Computed values

r²SCAN+U predicts that FeHfSbO6 in P42nm, #102 (temp. 300 K) has a size of cubic forces relative to harmonic forces in per cent for classical thermal motion of 13, a percentage contribution of four-phonon processes to the scattering of heat-carrying phonons of 3 and a percentage of lattice thermal conductivity from wave-like tunnelling of 4.